Computed values

AM05 run on NbAu (P4/mmm) finished: atomic volume = 16.8 Å3/atom
hybrid DFT (HSE06) run on Ba2Pd4Sn3Bi (P-4m2, #115) finished: density of electronic states g(E) within roughly 0.2 eV on either side of the Fermi level = 0.513 states/eV per atom
AM05 run on body-centered cubic Al, 5 GPa finished: density of electronic states g(E) within roughly 0.2 eV on either side of the Fermi level = 0.397 states/eV per atom, Fermi-surface average of vF = 15.96 10⁵ m/s
WC run on Li2HCl (R-3m), +2% biaxial strain in the (0001) plane finished: frequency of the lowest Γ-point optical mode (negative values denote imaginary frequencies) = 209.9 cm^-1